First-principles data

We ran LDA on a Se_S center (site 2 of 4) in trigonal TaMoS2Te2 (P3m1) (1 in 12) and found that its density of states within about 0.4 eV of the Fermi level is 0.566 states/eV per atom, its net spin moment of the cell is 0.004 μB and its largest spin moment on one atom is 0.001 μB.
We ran r2SCAN on a V_Pt^{0} center (site 1 of 2) in orthorhombic intermetallic Fe4Pt3Ni9 (Cmmm) (32-atom cell) and found that its density of states within about 0.4 eV of the Fermi level is 0.578 states/eV per atom, its spin polarisation near the Fermi level is -54.30 %, its net spin moment of the cell is 41.42 μB and its largest spin moment on one atom is 3.362 μB.
We ran PBEsol on Hf2CrMn3 (R-3m) and found that its density of states within about 0.4 eV of the Fermi level is 1.025 states/eV per atom, its spin polarisation near the Fermi level is 20.50 % and its largest spin moment on one atom is 0.853 μB.
When monoclinic zirconium molybdenum tungsten silicide (Zr2MoWSi2) (C2/m) is calculated with PBEsol, the density of states within about 0.4 eV of the Fermi level is 0.530 states/eV per atom and the energy of mixing from ZrMoSi and ZrWSi in the I4/mmm structure is 0.128 meV/atom.
When a V_Sc^{0} center in rhombohedral intermetallic LaY2ScIn4 (R-3m) (32-atom cell) is calculated with r2SCAN, the density of states within about 0.4 eV of the Fermi level is 0.623 states/eV per atom.
We ran r2SCAN on a Pb_Al center (next to 8 Al and 4 Ta) in tetragonal intermetallic Ta4Al5 (I4/mmm) (1 in 15) and found that its density of states within about 0.4 eV of the Fermi level is 0.416 states/eV per atom.
When tetragonal lanthanum iridium cobalt arsenide (La2Ir4CoAs3) (P-4m2) is calculated with r2SCAN, the density of states within about 0.4 eV of the Fermi level is 0.470 states/eV per atom, the spin polarisation near the Fermi level is -13.92 % and the largest spin moment on one atom is 2.123 μB.
When Sn5SiGe6 (P1) is calculated with LDA, the density of states within about 0.4 eV of the Fermi level is 0.119 states/eV per atom.
When orthorhombic intermetallic Hf3Co3Ga (Cmcm) is calculated with r²SCAN+SOC, the density of states within about 0.4 eV of the Fermi level is 0.742 states/eV per atom.
When tetragonal iron ruthenium silver oxide (FeRuAg2O8) (I-4) is calculated with PBEsol, the density of states within about 0.4 eV of the Fermi level is 0.337 states/eV per atom, the spin polarisation near the Fermi level is 29.26 % and the largest spin moment on one atom is 0.792 μB.
We ran r²SCAN+rVV10 on rhombohedral intermetallic La3RuIn (R3c) and found that its density of states within about 0.4 eV of the Fermi level is 0.735 states/eV per atom.
When a Li_Zr center in tetragonal dizirconium silicide (Zr2Si) (I4/mcm) (1 in 16) is calculated with OFR2, the density of states within about 0.4 eV of the Fermi level is 0.685 states/eV per atom.
We ran PBEsol on La substituting for Y in CaYIn6 (P4/mmm) (1 in 4) and found that its density of states within about 0.4 eV of the Fermi level is 0.474 states/eV per atom.
We ran PBEsol on an Au_Y^{0} center (next to 4 Al and 3 Au) in orthorhombic intermetallic Y4Au3Al (Pmm2) (32-atom cell) and found that its density of states within about 0.4 eV of the Fermi level is 0.778 states/eV per atom.
When tetragonal intermetallic Nb3Au2 (I4/mmm) is calculated with rev-vdW-DF2, the density of states within about 0.4 eV of the Fermi level is 0.654 states/eV per atom.
When Ge substituting for Al in Pt7Al (Fm-3m) (1 in 4) is calculated with r2SCAN, the density of states within about 0.4 eV of the Fermi level is 0.933 states/eV per atom.